Computed values

## AlCl3 adsorbed on Al-terminated RuAl(100) precovered with 1.9 dmbd per nm², 1.61 nm² cell, dmbd: 2,3-dimethylbutadiene
rev-vdW-DF2 results
nearest-neighbour Al_ads–Ru_surf distance: 2.48 Å
shortest Al-Al bond length at the adsorbate/surface interface: 2.67 Å
nearest-neighbour Cl_ads–Al_surf distance: 2.41 Å
longest Al-Cl bond length in the adsorbate: 2.32 Å

## amorphous Ga-Zn oxide (Ga:Zn = 2:1), Ga atom (bonded to 5 O at 1.87 to 2.04 Å), defect-free, quenched sample 5
DFT (r2SCAN) results
remark: such values missed their lab check; a learned potential made the glass
⁷¹Ga C_Q: 15.9 MHz
quadrupolar asymmetry parameter ηQ: 0.37

## OH/H₂O-terminated AlN(0001) (3:1, one adsorbate on each top Al atom), Cl atom (bonded to Al; accepting an H bond from O; one of 3 alike) of intact adsorbed AlCl3, coverage 1.00 per nm²
HSE06 ΔSCF on r2SCAN+rVV10 geometries results
remark: its lab check passed, but had no case like this; the slab has an unscreened polarization field; the surface is metastable, as it has a lower form; the slab's own field lowers the top's lines by roughly 0.55 eV against the substrate's; a bond of the surface opens
EB(Cl 2p3/2) (adsorbate-free surface E_vac = 0, calibrated to one experimental line): 202.59 eV

## intermediate that forms as HCl cleaves the Ge–O bond of an aqueous GeH(SiH₃)₂-OH cluster representing SiGe, 3 further explicit waters, etchant at 1 mol/L, its parts already together, associative path; at this point: adduct
B3LYP-D4/C-PCM results
interatomic distance r(Ge-O) for the bond to the departing group: 2.468 Å
germanium–chlorine distance in the new bond: 2.382 Å
angle of the new bond relative to the bond to the leaving group: 174 deg